Simulation summary

ZrSn2S6 [C2/m], sheet, 1 layer
functional: rev-vdW-DF2
IP: 6.8 eV

N2 Sr1 Zn2 [P2/m]
functional: DFT-PBEsol
closest atom–atom distance: 1.894 angstrom